At the r2SCAN meta-GGA level, interstitial N in amorphous SrTiO3 (mean over sites, Fermi level at the valence band's top, against N2 molecules) (remark: the same calculation in HSE06 failed its lab check; a learned potential made the glass) shows a formation energy (charge +1) of 1.39 eV, a formation energy (charge 0) of 3.00 eV, a formation energy (charge -1) of 4.98 eV, a formation energy (charge -2) of 7.79 eV and a formation energy (charge -3) of 9.96 eV.
According to r2SCAN meta-GGA, a Zn$_{\mathrm{Ti}}$ center in TiO glass (atomic ratio Ti:O = 33.3:66.7) (site-averaged, E$_{F}$ at the VBM, relative to hcp Zn and ω-Ti) (remark: the same calculation in HSE06 failed its lab check; a learned potential made the glass) has a formation energy (charge 0) of 7.73 eV, a formation energy (charge -1) of 9.12 eV and a formation energy (charge -2) of 9.78 eV.
At the HSE06 hybrid DFT level, H on O's site in amorphous HfAl2O5 (mean over sites, Fermi level at the valence band's top, against H2 molecules and O2 molecules) (remark: this method failed its lab check; a learned potential made the glass; the carrier often lies away from the defect) shows a formation energy (charge 0) of 6.10 eV and a formation energy (charge -1) of 10.92 eV.
At the r2SCAN meta-GGA level, interstitial H in amorphous SiO2 (mean over sites, Fermi level at the valence band's top, against H2 molecules) (remark: the same calculation in HSE06 failed its lab check; a learned potential made the glass) shows a formation energy (charge +1) of -2.00 eV, a formation energy (charge 0) of 2.12 eV and a formation energy (charge -1) of 5.36 eV.
According to r2SCAN meta-GGA, C on Al's site in amorphous Al3O3N (mean over sites, Fermi level at the valence band's top, against graphite and fcc Al) (remark: the same calculation in HSE06 failed its lab check in oxides; a learned potential made the glass) has a formation energy (charge +1) of 4.63 eV, a formation energy (charge 0) of 7.46 eV and a formation energy (charge -1) of 9.22 eV.
At the r2SCAN meta-GGA level, a Ge$_{\mathrm{Zr}}$ center in ZrO glass (atomic ratio Zr:O = 33.3:66.7) (site-averaged, E$_{F}$ at the VBM, chemical potentials referenced to elemental Ge and ω-Zr) (remark: the same calculation in HSE06 failed its lab check; a learned potential made the glass) shows a formation energy (charge +1) of 6.01 eV, a formation energy (charge 0) of 6.26 eV, a formation energy (charge -1) of 9.76 eV and a formation energy (charge -2) of 11.81 eV.
At the HSE06 hybrid DFT level, a Cl$_{\mathrm{O}}$ center in GeO glass (atomic ratio Ge:O = 33.3:66.7) (mean across sites, Fermi energy at the valence band edge, with molecular Cl$_{2}$ and molecular O$_{2}$ as reference states) (remark: this method failed its lab check; a learned potential made the glass; the carrier often lies away from the defect) shows a formation energy (charge 0) of 3.07 eV and a formation energy (charge -1) of 6.81 eV.
According to HSE06 hybrid DFT, H on O's site in amorphous WO3 (mean over sites, Fermi level at the valence band's top, against H2 molecules and O2 molecules) (remark: this method failed its lab check; a learned potential made the glass; the carrier often lies away from the defect) has a formation energy (charge -1) of 7.24 eV.
At the HSE06 hybrid DFT level, a H$_{\mathrm{i}}$ center in ZrSiO glass (atomic ratio Zr:Si:O = 16.7:16.7:66.7) (arithmetic mean over sites, Fermi level at E$_{V}$, with respect to molecular H$_{2}$) (remark: this method failed its lab check; a learned potential made the glass; the carrier often lies away from the defect) shows a formation energy (charge 0) of 1.21 eV.
According to r2SCAN meta-GGA, an Al$_{\mathrm{i}}$ center in InGaZnO glass (atomic ratio In:Ga:Zn:O = 14.3:14.3:14.3:57.1) (E$_{F}$ = E$_{VBM}$, μ_Al = E(fcc Al) per atom, average over sites) (remark: the same calculation in HSE06 failed its lab check; a learned potential made the glass; only 1 of 6 sites gave a value) has a formation energy (charge +2) of -5.11 eV and a formation energy (charge +1) of -3.92 eV.
According to r2SCAN meta-GGA, a Ni$_{\mathrm{In}}$ center in InO glass (atomic ratio In:O = 40:60) (Δμ_Ni = 0 (fcc), Δμ_In = 0 (tetragonal), E$_{F}$ − E$_{VBM}$ = 0, site average) (remark: the same calculation in HSE06 failed its lab check; a learned potential made the glass) has a formation energy (charge +1) of 1.89 eV, a formation energy (charge 0) of 2.48 eV and a formation energy (charge -1) of 3.67 eV.
At the r2SCAN meta-GGA level, a Cl$_{\mathrm{O}}$ center in HfSiO glass (atomic ratio Hf:Si:O = 16.7:16.7:66.7) (mean across sites, Fermi energy at the valence band edge, with molecular Cl$_{2}$ and molecular O$_{2}$ as reference states) (remark: the same calculation in HSE06 failed its lab check; a learned potential made the glass) shows a formation energy (charge +1) of 0.46 eV, a formation energy (charge 0) of 4.51 eV and a formation energy (charge -1) of 7.31 eV.